Simulation summary

* Si nitride Si-N bond cleavage by HF + H3O⁺ (SiF3-NHSi(OH)3 cluster, water as solvent), extra explicit H2O: 3, etchant: 1 mol/L, preassociated, mechanism: associative: r2SCAN-D4/SMD//B3LYP-D4 (remark: this method missed its lab check) ΔG(INT3, adduct) vs. separated reactants at 25 °C -30.7 kJ/mol, Gibbs free energy of TS4 (Si–N cleavage and H transfer) relative to the separated reactants at 25 °C -0.6 kJ/mol, ΔGPC relative to isolated reactants (T = 25 °C) -56.1 kJ/mol
* aqueous cleavage of the Si-N bond of SiF2-NH in the ring SiF2NH(SiH2NH)2 (a cluster model of silicon nitride) by F⁻, 3 extra explicit H2O, [etchant] = 1 M, associative pathway: LC-ωPBE-D3(BJ)/SMD//B3LYP-D4 (remark: this method missed its lab check) ΔG(INT3, adduct) vs. separated reactants at 25 °C 7.6 kJ/mol, Gibbs free energy change at 25 °C on going from the separated reactants to transition state 4 (breaking of the Si-N bond) 14.9 kJ/mol, ΔGPC relative to isolated reactants (T = 25 °C) -33.4 kJ/mol
* the aqueous cleavage of the Ge-O bond of GeCl3-OGeH3 (a cluster model of GeO2) by OH⁻, 3 further explicit waters, etchant at 1 mol/L, associative path: LC-ωPBE-D3(BJ)/SMD//B3LYP-D4 (remark: this method missed its lab check) ΔG(INT3, adduct) vs. separated reactants at 25 °C -38.0 kJ/mol, Gibbs free energy change at 25 °C on going from the separated reactants to transition state 4 (breaking of the Ge-O bond) -24.6 kJ/mol, ΔGPC relative to isolated reactants (T = 25 °C) -47.7 kJ/mol
* aqueous cleavage of the Si-O bond of SiF3-OAs(OH)2 (a cluster model of arsenic-doped oxide) by water (helped by H3PO4), 3 extra explicit H2O, [etchant] = 1 M, associative pathway: ωB97M-V/C-PCM//B3LYP-D4 (remark: this method missed its lab check) ΔG(INT3, adduct) vs. separated reactants at 25 °C 30.0 kJ/mol, ΔGPC relative to isolated reactants (T = 25 °C) 42.6 kJ/mol
* the aqueous oxidation of the In-As bond of In(OH)2(H2O)-AsH2 (a cluster model of InAs) by H2O2 with H3O⁺, 3 further explicit waters, etchant at 1 mol/L, its parts already together, multistep oxidation: PBE0-D3(BJ)/SMD//B3LYP-D4 (remark: this method missed its lab check; includes the metal's uptake of water; the metal may hold too few waters) Gibbs energy of the third intermediate relative to the separated reactants (with the bond whole and a new group other than water on the metal after the oxidant has split, 25 °C) -319.6 kJ/mol, ΔGPC relative to isolated reactants (T = 25 °C) -321.4 kJ/mol
* Si–N bond cleavage in the silicon nitride cluster model SiF3-N(SiH3)2 by HF with HCl in aqueous solution, extra explicit H2O: 3, etchant: 1 mol/L, preassociated, mechanism: associative: LC-ωPBE-D3(BJ)/SMD//B3LYP-D4 (remark: this method missed its lab check) ΔG(INT3, adduct) vs. separated reactants at 25 °C -14.0 kJ/mol, Gibbs free energy change at 25 °C on going from the separated reactants to transition state 4 (breaking of the Si-N bond) 2.7 kJ/mol, ΔGPC relative to isolated reactants (T = 25 °C) -43.9 kJ/mol
* Si–N bond cleavage in the silicon nitride cluster model Si(NH2)3-NHSiH3 by HF with HCl in aqueous solution, extra explicit H2O: 3, etchant: 1 mol/L, preassociated, mechanism: associative: LC-ωPBE-D3(BJ)/SMD//B3LYP-D4 (remark: this method missed its lab check) ΔG(INT3, adduct) vs. separated reactants at 25 °C -156.1 kJ/mol, ΔG_TS4 relative to the sum of the isolated reactants (H transfer, T = 25 °C) -121.5 kJ/mol, ΔG(separated reactants → adduct Int4) at 25 °C -124.3 kJ/mol, TS5 Gibbs free energy w.r.t. reactants at infinite separation (H transfer, 25 °C) -122.1 kJ/mol, free energy of intermediate 5 (adduct) at 25 °C with respect to the separated reactants -130.8 kJ/mol, ΔG(TS6, Si–N cleavage) vs. separated reactants at 25 °C -98.2 kJ/mol
* aqueous cleavage of the Si-O bond of Si(CH(CH3)2)(OH)2-OSiH3 (a cluster model of a low-k film or a silane's monolayer) by HF with H3O⁺, extra explicit H2O: 3, etchant: 1 mol/L, preassociated, mechanism: associative: LC-ωPBE-D3(BJ)/SMD//B3LYP-D4 (remark: this method missed its lab check) ΔG(INT3, adduct) vs. separated reactants at 25 °C 50.1 kJ/mol, ΔGPC relative to isolated reactants (T = 25 °C) 15.9 kJ/mol
* aqueous cleavage of the Si-O bond of Si-OH at a corner of the cage Si4O6, whose other corners bear H (a cluster model of SiO2) by HF, 3 extra explicit H2O, [etchant] = 1 M, associative pathway: ωB97M-V/C-PCM//B3LYP-D4 (remark: this method missed its lab check) ΔG(INT3, adduct) vs. separated reactants at 25 °C 23.3 kJ/mol, Gibbs free energy of TS4 (Si–O cleavage and H transfer) relative to the separated reactants at 25 °C 36.1 kJ/mol
* H2PO4⁻-induced splitting of Ti(OH)3-OTi(OH)3 (TiO2 model cluster) at its Ti–O bond under aqueous conditions, plus 3 explicit H2O, etchant conc. 1 M, route beginning with attachment of the incoming group to the metal: PBE0-D3(BJ)/SMD//B3LYP-D4 (remark: this method missed its lab check; includes the metal's uptake of water; the metal may hold too few waters; forms with a further bridge, which can be much lower, were left out) Gibbs energy ΔG at 25 °C of the third intermediate referenced to the separated reactants (uncleaved bond, new ligand other than water at the metal centre) -16.7 kJ/mol, Gibbs free energy change at 25 °C on going from the separated reactants to transition state 4 (breaking of the Ti-O bond) 6.2 kJ/mol, Gibbs energy of the fourth intermediate relative to the separated reactants (with the bond whole and a new group other than water on the metal, 25 °C) 0.1 kJ/mol, Gibbs energy at 25 °C of the fifth transition state, in which the titanium–oxygen bond breaks, measured from the separate reactants 1.5 kJ/mol, ΔGPC relative to isolated reactants (T = 25 °C) -10.1 kJ/mol
* wet-etch step in which aqueous F⁻ together with NH4⁺ breaks the Si-O bond of Si(OH)F2-OSiH3 (cluster model for SiO2), extra explicit H2O: 3, etchant: 1 mol/L, preassociated, mechanism: associative: ωB97M-V/C-PCM//B3LYP-D4 (remark: this method missed its lab check) ΔG(INT3, adduct) vs. separated reactants at 25 °C 24.8 kJ/mol, ΔGPC relative to isolated reactants (T = 25 °C) -7.1 kJ/mol
* the aqueous cleavage of the Ga-O bond of Ga(OH)2(H2O)-OGa(OH)2(H2O) (a cluster model of Ga2O3) by HO2⁻ (keeping its O-O bond), 3 further explicit waters, etchant at 1 mol/L, a path on which the metal first binds the new group: PBE0-D3(BJ)/SMD//B3LYP-D4 (remark: this method missed its lab check; includes the metal's uptake of water; the metal may hold too few waters; forms with a further bridge, which can be much lower, were left out) Gibbs energy ΔG at 25 °C of the third intermediate referenced to the separated reactants (uncleaved bond, new ligand other than water at the metal centre) -54.6 kJ/mol, Gibbs free energy change at 25 °C on going from the separated reactants to transition state 4 (breaking of the Ga-O bond) -15.6 kJ/mol, ΔGPC relative to isolated reactants (T = 25 °C) -37.1 kJ/mol